formula & case & method & remark & result \\
\hline
a free-standing (001) film of 6 cation layers cut from polar orthorhombic (Pca21) Hf0.5Zr0.5O2 & polar axis c, Hf and Zr in alternate planes, 1×2 cell, with 2 × (OH⁻ added on the positive face and H⁺ added on the negative face), doped with 2 Sm for Hf and 1 O vacancy per 53 Å² cell, dopants in the middle layers & r2SCAN+rVV10 & not checked against measurements; the doped film is only metastable; includes a rearrangement of a face; sensitive to the arrangement of H; its sign can depend on which middle layer the dopants took & change in vacuum-level discontinuity on dopant incorporation (surface with positive polarization charge minus surface with negative polarization charge) -1.14 eV \\
a free-standing (111) film of 6 cation layers cut from polar orthorhombic (Pca21) HfO2 & polar axis c, with 1 × (OH⁻ added on the positive face and H⁺ added on the negative face), doped with 1 La for Hf and 1 interstitial H per 45 Å² cell, dopants in the middle layers & PBEsol on r2SCAN+rVV10 geometries & not checked against measurements; sensitive to the arrangement of H; its sign can depend on which middle layer the dopants took & change in vacuum-level discontinuity on dopant incorporation (surface with positive polarization charge minus surface with negative polarization charge) -0.17 eV \\
freestanding Hf$_{0.5}$Zr$_{0.5}$O$_{2}$ membrane with (-111) faces and 6 cation layers, derived from the monoclinic P21/c polymorph & Hf and Zr in alternate planes, with 2 H2O taken up on each face, doped with 1 La for Hf and 1 interstitial H per 44 Å² cell, dopants in the middle layers & LDA on r2SCAN+rVV10 geometries & not checked against measurements; sensitive to the arrangement of H; its sign can depend on which middle layer the dopants took & Δ(ΔE$_{vac}$) on doping (higher minus lower vacuum-level face of the undoped film) -0.63 eV \\
a free-standing (001) film of 6 cation layers cut from polar orthorhombic (Pca21) ZrO2 & polar axis c, 1×2 cell, with 2 × (OH⁻ added on the positive face and H⁺ added on the negative face), doped with 1 Nb for Zr and 1 N for O per 53 Å² cell, dopants in the middle layers & PBEsol on r2SCAN+rVV10 geometries & not checked against measurements; sensitive to the arrangement of H; its sign can depend on which middle layer the dopants took & change in vacuum-level discontinuity on dopant incorporation (surface with positive polarization charge minus surface with negative polarization charge) -0.01 eV \\